Computed values

| Crystal | Case | Method | Remark | ¹⁷O C_Q [MHz] |
|---|---|---|---|---|
| amorphous phase of In-Ga-Zn-O with 1:3:2 cation stoichiometry | O atom (bonded to 1 In, 1 Ga and 1 Zn; 2.96 Å from the defect) at an O vacancy (charge 0; the missing O was bonded to 3 Ga; nearest metals Ga at 1.4 Å, Ga at 1.7 Å, Ga at 1.9 Å, Zn at 3.5 Å and Zn at 3.5 Å) | LAK on r2SCAN geometries | such values missed their lab check; a learned potential made the glass | 4.25 |